Computed values

According to the study of adsorption in HSE06 (starting from r²SCAN's structures), the (10-14) surface of dolomite-type SrSn(BO3)2 (space group R-3) (slab: large) has a HSE06 adsorption energy of NH$_3$ of -1.23 eV.